| compound | system | functional | remark | log10 of the uptake rate on Cu(111) over that on TiO2 (150 °C) | log10 of the uptake rate on Cu(111) over that on TiO2 (250 °C) | log10 of the uptake rate on Cu(111) over that on TiO2 (350 °C) |
|---|---|---|---|---|---|---|
| pristine Cu(111) compared to a-TiO2 with a surface OH density of 4.1 per nm² | initial uptake of tetraisopropoxohafnium with no inhibitor, precursor pressure of 10 Pa | transition-state theory on r²SCAN+rVV10 (no better than guessing on published processes) | this method missed its lab check on sticking probabilities; first steps on ideal surfaces, not a film's selectivity; one patch of a glass that a learned potential made; this approach missed its lab check on selectivity; uptake on Cu(111) may be too high; uptake on TiO2 may be too high | 0.0 | 0.0 | -0.1 |